Calculated properties

| Crystal | Space group | Functional | Result | observed |
|---|---|---|---|---|
| Mg2Au8Ge | Immm | r2SCAN meta-GGA | density of electronic states at ε_F 0.29 per eV per atom | - |
| Rb3RuO3 | Cmcm | r2SCAN meta-GGA | average ruthenium spin moment with its induced spin polarisation included 1 μB | - |
| Rb4CaF6 | R-3c | r2SCAN meta-GGA | effective mass of electrons 0.55 m0 | - |
| Sc2Ru5AlB2 | P4/mbm | r2SCAN meta-GGA | per-atom electron population of the occupied B(2p) states 2.4; boron 2p band centre (filled states only, Fermi level at zero) -3.87 eV | - |
| Sr2LaCu9 | R-3m | r2SCAN meta-GGA | spectral extent of optical hyperbolicity 0.00 eV; average interband ε₂ between 800 and 2500 nm 46 | - |
| RbKGeSeS2 | C2/m | r²SCAN+rVV10 shifted to the HSE06 gap | lowest photon energy with direct absorption coefficient α_dir ≥ 1 μm⁻¹ 3.35 eV; theoretical absorption threshold measured from the band-gap energy 0.49 eV; lowest photon energy with direct absorption coefficient α_dir ≥ 10 μm⁻¹ 4.09 eV; linear absorption coefficient (direct transitions, 589 nm) 0.00 per μm; theoretical maximum power conversion efficiency of a 0.5 μm thick solar cell from direct absorption 1.7 % | - |
| Na3DyBr6 | R3 | r²SCAN+rVV10 | E(VB) − E(VB−1) 0.00 eV | - |
| YMg12 | I4/mmm | r2SCAN meta-GGA | ⟨V_Bader⟩(Y) 23.4 Å³; ⟨V_Bader⟩(Mg) 16.2 Å³ | - |
| alpha-Ti(HAsO4)2·H2O | - | r²SCAN+rVV10 | per-atom electron population of the occupied As(4p) states 1.2; As 4p-band center vs. VBM (occupied states) -4.57 eV; per-atom electron population of the occupied O(2p) states 4.9; O 2p-band center vs. VBM (occupied states) -2.34 eV | - |
| SrCaMnSe3 | Cmcm | r²SCAN+rVV10 | Mn–Se nearest-neighbor distance 2.48 Å; Ca–Se nearest-neighbor distance 2.94 Å; Sr–Se nearest-neighbor distance 3.16 Å | - |
| Mg3In12Sn | P4/mmm | r2SCAN meta-GGA | absorption cross section per unit volume of a small sphere in water from 400 to 700 nm 3.5 μm²/μm³; absorption cross section per unit volume of a small sphere in water from 700 to 1350 nm 0.82 μm²/μm³ | - |
| CaPt5 | P6/mmm | r2SCAN meta-GGA | Re(ε) at 633 nm -12; imaginary part of the dielectric function at 633 nm 21 | - |
| YRuIr2B | P4/mmm | r2SCAN meta-GGA | ε_2^inter(3 eV) 25; ε_2^inter(5 eV) 13 | - |
| ordered In0.5Ga4.5Sn | P4/mmm | r2SCAN meta-GGA | spectral extent of optical hyperbolicity 0.00 eV; average interband ε₂ between 800 and 2500 nm 101 | - |
| actinium oxyfluoride | R-3m | r2SCAN meta-GGA | distance to the convex hull 0.0 meV/atom; cohesive energy of the solid 6.55 eV atom⁻¹; theoretical density 8.17 g/cm³; formation energy E_f calculated with spin–orbit coupling (SOC) -4.128 eV atom⁻¹ | AcOF (CaF2 type, Fm-3m): density 8.28 g/cm³ (X-ray density from lattice constants, X-ray diffraction) |
| NaPbScF6 | P-31c | r2SCAN meta-GGA | hole effective mass m_h* in the (001) plane 1.5 m0; hole effective mass along the c axis 1.1 m0 | - |
| Rb2Tl3PuO6 | C2/m | r²SCAN+U | distance to the convex hull 49 meV/atom; theoretical density 7.63 g/cm³ | - |
| CsCuH2 | R-3m | r2SCAN meta-GGA | ⟨V_Bader⟩(Cs) 37.3 Å³; ⟨V_Bader⟩(Cu) 16.1 Å³; ⟨V_Bader⟩(H) 9.6 Å³ | - |
| La3MnWO6S3 | P63/m | r²SCAN shifted to the HSE06 gap | n_o(589 nm) 2.58; RI at 589 nm (along c) 3.28 | - |
| AgSbSeS | R3m | r²SCAN+rVV10 | C11 78.8 GPa; C12 75.0 GPa; C13 16.7 GPa; C33 44.1 GPa; C44 11.9 GPa; C14 -5.4 GPa | - |
| TiIrZn2 | P21/m | r2SCAN meta-GGA | wavelength of the dip in reflectivity 480 nm; dip reflectance 48 % | - |
| Cr6FeRh5 | Immm | r2SCAN meta-GGA | plasma frequency 3.22 eV; Fermi-surface rms average of v_F 2.42 ×10⁵ m/s; ρ·λ 12.3 ×10⁻¹⁶ Ω m²; lowest plasma frequency ω_p 2.83 eV; plasma frequency along the direction where it is highest 3.63 eV; resistivity scaling figure of merit ρλ for the best axis 9.96 ×10⁻¹⁶ Ω m² | - |
| Ag3S2Br2 | C2/m | r2SCAN meta-GGA | absolute value of the nuclear quadrupole coupling constant of bromine 53.2 MHz; highest Br NQR frequency 26.7 MHz | - |
| Li2CoGeS4 | Pc | r2SCAN meta-GGA | largest on-site spin moment (sphere-integrated) 2.35 μB; energy difference E_non-AM − E_AM between the most stable non-altermagnetic and altermagnetic orders -1.4 meV per magnetic atom | - |